Simulation summary

Within HSE06+D3(BJ), InBr2Cl (P1, #1) is found to have a theoretical energy band gap of 4.1 eV.
Ba3SrGe2Se8 (Pm, #6) was studied in B3LYP, where its theoretical energy band gap equals 2.8 eV.
Within optB88-vdW, ZrHf2Ru3 (P4/mmm, #123) is found to have a theoretical energy band gap of 0.0 eV.
CdCuOS (P4/nmm, #129) (+1.5% (100) biaxial strain, out-of-plane dimension fixed) was studied in HSE06 hybrid DFT, where its theoretical energy band gap equals 0.0 eV.
Within DFT-LDA, V5Ag (P2/m) is found to have a theoretical energy band gap of 0.0 eV.
TaHfV2N4 (Pmm2, #25) (constrained to the TaNbV2N4 lattice) was studied in HSE06 hybrid DFT, where its theoretical energy band gap equals 0.0 eV.
Within revTPSS, Ca2PbBr6 (C2/m) is found to have a theoretical energy band gap of 3.6 eV.
Cs2InGaH4 (Amm2, #38) was studied in HSE06 hybrid DFT, where its theoretical energy band gap equals 1.5 eV.
TaMoRu3Co3 (P4mm, #99) was studied in HSE06 hybrid DFT, where its theoretical energy band gap equals 0.0 eV.
Within AM05, Mg2GaBiO6 (R3) (-4.5% biaxial strain in the (10-10) plane, other dimensions held) is found to have a theoretical energy band gap of 1.8 eV.
As measured, unstrained BN (zincblende, F-43m) has a band gap of 6.4 eV (300 K, indirect). Within DFT-LDA, c-boron nitride (uniaxial strain ∥ [001]: -1%) is found to have a theoretical energy band gap of 4.2 eV.
Within HLE16, K2Ba2GaBO6 (Cm, #8) is found to have a theoretical energy band gap of 3.9 eV.